DFT results

We ran RPA+ on r²SCAN's orbitals on H migration by the interstitial mechanism in HfSiO4 (zircon-type, charge +1) (remark: this method missed its lab check) and found that its E_mig for diffusion along [0 0 1] is 0.47 eV. We ran r²SCAN+rVV10 on a (001)-oriented beta-FeSe surface (space group P4/nmm) (terminated by Se over 2 Fe) and found that its surface energy is 0.18 J/m^2. When Ge on As's site in ZnAs2 (space group P43212) (site 8b at 0.17 0.69 0.45, in the growth that favours it most) is calculated with r²SCAN with HSE06 band edges (remark: further charges may be stable), the defect formation enthalpy with the Fermi energy at midgap is 0.76 eV. We ran RPA+ on HSE06's orbitals on Mo diffusing interstitially in Te1 Zn1 (net charge 0) (remark: The search reached its limit of time before it had tried every likely hop, so a lower path is likelier than usual; At the highest saddle the closed shell isn't the lowest electronic state; If the spin changes on the way, to 4 unpaired electrons, the barrier in r2SCAN could be as low as 0.58 eV; If the spin changes on the way, to 4 unpaired electrons, the barrier in HSE06 could be as low as 0.59 eV; If the spin changes on the way, to 2 unpaired electrons, the barrier in r2SCAN in the smaller cell could be as low as 1.16 eV; this method missed its lab check) and found that its E_mig for diffusion in three dimensions is 2.02 eV.